First-principles data

amorphous Ga2O3, O atom (of those within 4 Å) whose 1s level changes most at an O vacancy holding two H (charge 0) by HSE06 on r2SCAN geometries (remark: such values missed their lab check; a learned potential made the glass) => ¹⁷O C_Q magnitude (mean of 4 sites) 5.94 MHz, min abs(C_Q) of ¹⁷O over 4 sites 5.26 MHz, max abs(C_Q) of ¹⁷O over 4 sites 6.67 MHz, 1σ scatter of absolute ¹⁷O C_Q values over 4 sites 0.60 MHz
amorphous In-Ga-Zn-O (In:Ga:Zn = 10:1:1), O atom (of those within 4 Å) whose 1s level changes most at an O vacancy (charge +2) by HSE06 on r2SCAN geometries (remark: such values missed their lab check; a learned potential made the glass; some sites aren't minima in HSE06; some sites include a lasting rearrangement of the glass) => ¹⁷O C_Q magnitude (mean of 16 sites) 3.28 MHz, min abs(C_Q) of ¹⁷O over 16 sites 1.41 MHz, max abs(C_Q) of ¹⁷O over 16 sites 5.93 MHz, 1σ scatter of absolute ¹⁷O C_Q values over 16 sites 1.16 MHz, absolute value of C_Q(¹⁷O), averaged over the 3 sites with 3 In + 1 Zn coordination 3.05 MHz, size of the quadrupole coupling C_Q of ¹⁷O (mean over the 6 sites where it's bonded to 4 In) 2.63 MHz